Computed values

| formula | symmetry | method | result | measured |
|---|---|---|---|---|
| OsSiV | Pnma | r2SCAN meta-GGA | crystallographic density D<sub>x</sub> 10.75 g/cm^3; energy relative to competing phases 35 meV per atom; cohesive energy per atom 6.29 eV per atom; electronic density of states at the Fermi level N(E<sub>F</sub>) 0.32 per eV per atom | - |
| Rb4Ho4TcGe | P-1 | r2SCAN meta-GGA | heat of formation -0.17 eV per atom | - |
| aluminium oxide | R-3m | r2SCAN meta-GGA | crystallographic density D<sub>x</sub> 3.12 g/cm^3; energy relative to competing phases 278 meV per atom; cohesive energy per atom 6.17 eV per atom | Al2O3 (phase not stated): density 3.98 g/cm³, cohesive energy 734.05 kcal/mol (enthalpy of atomisation at 298.15 K) |
| Mg<sub>9</sub>O<sub>16</sub>V<sub>7</sub> | C2/m | r2SCAN+U | net magnetization 0.00 μB per atom | - |
| Al<sub>6</sub>Fe<sub>2</sub>LiPd<sub>3</sub> | P-3m1 | r2SCAN meta-GGA | crystallographic density D<sub>x</sub> 6.15 g/cm^3; cohesive energy per atom 4.30 eV per atom; electronic density of states at the Fermi level N(E<sub>F</sub>) 0.449 per eV per atom | - |
| Al<sub>3</sub>CuO<sub>6</sub> | R-3 | r2SCAN meta-GGA | calculated smallest direct gap 0.89 eV | - |
| CuFe(CO3)2 | C2 | r2SCAN+U+rVV10 | average volume per atom 10.2 Å3/atom | - |
| PtS<sub>6</sub>SbV | P-1 | HSE06+D3 | heat of formation -0.59 eV per atom | - |